Calculated properties

amorphous HfO2/amorphous In2O3 heterostructure, O atom (bonded to 4 In at 2.16 to 2.27 Å; 2.8 Å from the defect's centre; 4.8 Å into the amorphous In2O3 from the interface) at an O vacancy with added 2 F (charge 0; 5.5 Å into the amorphous In2O3 from the interface) in a stack by PBEsol ΔSCF on HSE06 geometries (remark: atoms' shifts narrowly missed their lab check; one small model of the interface; includes a wider rearrangement of the stack) -> O 1s CLS vs. the same atom with the defect absent 0.21 eV, initial-state term of ΔE_B(O 1s) relative to the same atom in the defect-free model 0.22 eV, screening part of the defect-induced O 1s core-level shift (same atom, with vs. without the defect) -0.01 eV